At the HSE06 level, Al1 O6 V3 (R3, #146) (remark: not the ground state) shows a highest spin moment of any atom of 1.669 μB.